Calculated properties

Compound, Symmetry, Case, Functional, Length of lattice vector a [Å], Unit cell dimension b [Å], Cell length c [Å], "⟨d_NN⟩ (dopant site, 6-fold coordination) [Å]", Change in average atomic volume [%]
Ge3 Sb2 Se6, Cm, "substitutional Sn impurity at the Sb site (Sn_Sb) (site 1 of 2), 1 out of 6", r²SCAN+rVV10, 6.798, 3.926, 20.62, 2.925, -0.203